Simulation summary

When Hf0.5Zr0.5O2 in the tetragonal P42/nmc structure with La replacing 6.25% of the cations and Cl replacing 3.12% of the anions (relaxed lattice parameters and positions (zero stress), one Hf15Zr15La2O62Cl2 SQS, no configurational averaging) is calculated with r2SCAN+rVV10 (remark: the tetragonal cell is distorted, and is tetragonal only on average), the ECN of Cl is 3.4, the average bond length l_av of Cl is 2.617 Å, the ECN of O is 3.3 and the average bond length l_av of O is 2.150 Å.